Computed values

Crystal  Space group  Case  Method  Remark  Result
Si(111) fully capped with H on top Si sites, 7.8 nm⁻² of which have been exchanged for Cl  -  one impact of a neutral 50 eV Ar atom, incident along the normal, on a line that passes 1.72 Å from Cl 2.1 Å above the top and 1.72 Å from Si at the top, slab at 0 K, depths below the host's highest atom, negative above it  r2SCAN molecular dynamics  the slab is thin for this impact; one trajectory, not a mean  instantaneous penetration depth of the projectile at 27.2 fs -1.46 Å; instantaneous penetration depth of the projectile at 31.9 fs -0.83 Å; instantaneous penetration depth of the projectile at 61.5 fs 2.70 Å; instantaneous penetration depth of the projectile at 161.5 fs 5.17 Å; instantaneous penetration depth of the projectile at 368.5 fs 3.01 Å; instantaneous penetration depth of the projectile at 614.5 fs 3.82 Å
clean NiAl(110) surface  -  ordered monolayer of the carboxylic acid C9H18O2 (R-COOH → RCOO* + ½ H2, R = octyl), 3.46 molecules per nm², 2 per cell  rev-vdW-DF2  not checked against measurements  grafting energy per molecule from the vapour onto the ungrafted surface (favourable when negative) -2.08 eV; monolayer formation energy per unit area from the uncoated surface and the gas (negative if favourable) -7.2 eV/nm²; surface work function prior to functionalisation 4.89 eV
gaseous AlMe2(O2CH)  -  name: (formato)dimethylaluminium  G0W0@ωB97X-D3(BJ)//ωB97X-D3(BJ)  -  binding energy of occupied level 1, counted from the highest, with levels of like energy grouped 10.2 eV
slab model of the tetragonal HfO₂ (101) surface (P42/nmc, free-standing, 3 cation layers)  -  indexed on a 3.6 × 3.6 × 5.2 Å cell, with 4 × (O replaced by 2 F) on each face per 45 Å² cell  PBEsol on r2SCAN+rVV10 geometries  not checked against measurements; the bare film is only metastable; it may have no barrier to the lower form; only metastable  surface reaction energy for HF on the bare film, per O swapped for 2 F with H₂O eliminated (negative if downhill) -1.259 eV
Ir(111), with a quarter layer of O in fcc hollows (2×2)  -  gain peak (mostly the umbrella of CH3 bonded to Pt; the lower in wavenumber of 2 such) in the infrared difference spectrum (after less before, reacting groups only, field normal to the surface, 20 cm-1 line width) of the step Pt(MeCp)Me3 → C9H15Pt* + H* (Pt(MeCp)Me3 dissociates at a C-H bond of the ring's methyl), 1.0 nm² cell  r2SCAN+rVV10  not checked against measurements; the product may have lower forms  IR intensity gained per cell (single-line equivalent at equal height) 1.8 km/mol
SiH₃N(C(CH₃)(NCH₃))(CH₃)* → SiH₂N(C(CH₃)(NCH₃))(CH₃)* + H* on the Co/Si-terminated CoSi₂(110) surface  -  -  harmonic transition-state theory on r2SCAN+rVV10//rev-vdW-DF2  the same calculation in rev-vdW-DF2 missed its lab check on barriers; it probably has a faster way to split  log10(kf/s⁻¹) at 200 °C 12.2; log10(kf/s⁻¹) at 300 °C 12.3; log10(kf/s⁻¹) at 400 °C 12.4; log10(k_rev/s⁻¹) at 300 °C, per site at unit coverages -2.2; log10 of the reactive sticking coefficient at 300 °C 0.0
hexagonal Ti₂AlN  P6₃/mmc, #194  interstitial B (Bᵢ) diffusion, in the slowest direction, along [001]  PBEsol + harmonic transition-state theory on rescaled r2SCAN geometries and vibrations  not checked against measurements  log10 of the diffusion coefficient in m²/s at 100 °C -68.4; log10 of the diffusion coefficient in m²/s at 400 °C -40.3; log10 of the diffusion coefficient in m²/s at 800 °C -27.4; activation energy for diffusion from the Arrhenius slope at 400 °C 4.65 eV; common logarithm of the diffusion frequency factor D₀ in m²/s at 400 °C -5.5
gallium zinc oxide (amorphous, 2 Ga per 1 Zn)  -  Ga atom (bonded to 5 O; 2.70 Å from the defect) at interstitial H (charge -1; as a hydroxyl; nearest metals Ga at 2.4 Å, Zn at 2.5 Å, Zn at 2.6 Å, Zn at 2.6 Å and Ga at 2.7 Å)  r2SCAN  not checked against measurements; a learned potential made the glass; metals trap two of the electrons; includes a lasting rearrangement of the glass; without the cell's charged background, about 0.2 eV higher per unit of positive charge; with the core hole its sign may differ  initial-state Ga 1s binding energy relative to the average for gallium in the defect-free film 0.20 eV; Ga 1s binding energy shift in the initial-state approximation, relative to the same atom without the defect 0.12 eV
amorphous InGaZnO₄ with a low mass density of 5.53 g cm⁻³  -  metal with a share of the trapped electrons at an O vacancy holding one H (charge -1; with two electrons trapped on metals)  r2SCAN  such values missed their lab check; a learned potential made the glass; some sites may ionize in a larger cell; some sites aren't minima in HSE06; some sites include a lasting rearrangement of the glass; most sites are probably less stable than at charge +1  average absolute value of e²qQ/h (C_Q) for ⁶⁷Zn at 12 such sites occupied by zinc 32.3 MHz; smallest absolute ⁶⁷Zn quadrupole coupling constant C_Q among 12 sites occupied by Zn 17.5 MHz; highest absolute value of C_Q(⁶⁷Zn) across 12 Zn-occupied sites 50.0 MHz; 1σ dispersion in the magnitude of C_Q (e²qQ/h) for ⁶⁷Zn over 12 zinc sites 10.1 MHz
aqueous reaction in which water splits the Si-O bond of the Sn-silicate cluster SiF₃-OSn(OH)₃  -  3 further explicit waters, in pure water, associative path  LC-ωPBE-D3(BJ)/SMD//B3LYP-D4  this method missed its lab check; the change with temperature is unreliable; the metal has fewer neighbors than in many solids, so may react far more easily than its film; the metal may hold too few waters; forms with a further bridge, which can be much lower, were left out  base-10 logarithm of the per-bond Eyring rate (s⁻¹) in neat water at 80 °C 7.4; base-10 logarithm of the per-bond Eyring rate (s⁻¹) in neat water at 160 °C 8.1
the aqueous equilibrium [Ga(H2O)6]³⁺ + C7H5N2⁻ ⇌ [Ga(C7H6N2)(OH)(H2O)4]²⁺ + H2O  -  ligand, in any protonation state: benzimidazole  ωB97M-V/C-PCM//B3LYP-D4 with no outer waters  the same calculation in ωB97M-V/SMD missed its lab check  log10 K_assoc at T = 25 °C 33.7
indium gallium oxide (amorphous, 2 In per 1 Ga)  -  O atom (neighbours Ga at 1.93 Å (which has 5 O), In at 2.11 Å (6 O), In at 2.18 Å (5 O); 1.87 Å from the defect) at an O vacancy (charge +2; the missing O was bonded to 3 In and 1 Ga; nearest metals Ga at 2.1 Å, In at 2.2 Å, In at 2.6 Å, In at 2.6 Å and Ga at 3.3 Å)  r2SCAN with half a core hole  such values missed their lab check; a learned potential made the glass  ΔE_onset (O K-edge XAS, relative to the same atom without the defect) -0.11 eV; O K-edge XAS centroid shift vs. the same atom in the defect-free structure -0.15 eV